Computed values

We ran HSE06+D3 on chalcopyrite-type CuInTe2 and found that its energy of formation is -0.3 eV per atom. In experiments on it, the formation enthalpy is -107.1 kJ/mol.

When orthorhombic SiONH in Pna2_1 is calculated with r2SCAN, the energy of formation is -1.6 eV per atom.

We ran r2SCAN on triclinic Li3H(NH2)2 in P1 and found that its energy of formation is -0.5 eV per atom.

We ran r2SCAN on CaPb2WO6 in R3 and found that its energy of formation is -2.2 eV per atom.

We ran r2SCAN on CaSiF6 in Cmc21 and found that its energy of formation is -3.7 eV per atom. Experiment gives CaSiF6 (tetragonal) a formation enthalpy of -2824 kJ/mol, or -3.659 eV/atom (298.15 K).

When rhombohedral IrBS3 in R-3 is calculated with r2SCAN, the energy of formation is -0.5 eV per atom.

When rhombohedral SiPO3N in R3 is calculated with r2SCAN, the energy of formation is -2.1 eV per atom.

When K6CrSbTe3 in P63mc is calculated with r2SCANh, the energy of formation is -0.9 eV per atom.

When Ni2FeO6 in P-31m is calculated with r2SCAN+U, the energy of formation is -0.8 eV per atom.

When layered perovskite LiLaTiO4 is calculated with r2SCAN, the energy of formation is -3.3 eV per atom.

We ran r2SCAN on Li2YAlO4 in I-42m and found that its energy of formation is -3.0 eV per atom.

We ran r2SCAN on tetragonal KNaTl2S4 in P4/mcc and found that its energy of formation is -0.7 eV per atom.

We ran r2SCAN on Ti4MoBeTe2 in I4/mcm and found that its energy of formation is -0.3 eV per atom.

When triclinic CuMn7O12 in P1 is calculated with r2SCAN, the energy of formation is -1.9 eV per atom.

We ran r2SCAN on orthorhombic CmNiOs in Imma and found that its energy of formation is -0.3 eV per atom.

We ran r2SCAN+U on monoclinic FeMoO4 in P2/c and found that its energy of formation is -1.8 eV per atom. Measurements on FeMoO4 (phase not stated) find a formation enthalpy of -1075 kJ/mol (298 K).

When trigonal Li2Mg2V3F12 in P-31m is calculated with r2SCAN+U, the energy of formation is -3.2 eV per atom.

When trigonal TiCo3Be2 in P-3m1 is calculated with r2SCAN, the energy of formation is -0.2 eV per atom.

We ran r2SCAN on BaHg(CO3)2 in P21/c and found that its energy of formation is -1.7 eV per atom.

We ran r2SCAN on hexagonal LaSnSbO6 in P6_322 and found that its energy of formation is -2.3 eV per atom.

When tetragonal BaFe4Ge4 in P4/mmm is calculated with r2SCAN, the energy of formation is 0.1 eV per atom.

We ran r2SCAN+rVV10 on LaYMoO6 in Aea2 and found that its energy of formation is -3.2 eV per atom.

When rhombohedral MgNiCo3O8 in R3m is calculated with r2SCAN+U, the energy of formation is -1.3 eV per atom.

When orthorhombic La2GdAu3In3 in Amm2 is calculated with r2SCAN, the energy of formation is -0.8 eV per atom.

We ran r2SCAN on IrPS in Pmn21 and found that its energy of formation is -0.8 eV per atom.

When KCuF2 in I41/amd is calculated with HSE06, the energy of formation is -2.0 eV per atom.

We ran r2SCAN+rVV10 on tetragonal K2HgSnSe4 in I-42m and found that its energy of formation is -0.9 eV per atom.

When Ti2Ge3O10 in P1 is calculated with r2SCAN, the energy of formation is -2.4 eV per atom.

When monoclinic Na2MnSnTe4 in C2 is calculated with r2SCAN+rVV10, the energy of formation is -0.6 eV per atom.

We ran optB86b-vdW on trigonal CsAc5Bi4S2 in P-3m1 and found that its energy of formation is -1.3 eV per atom.

When tetragonal W4CrSi2B in I4/mcm is calculated with r2SCAN, the energy of formation is -0.2 eV per atom.

When tetragonal RbAgCdTe2 in I-4m2 is calculated with PBEsol, the energy of formation is -0.5 eV per atom.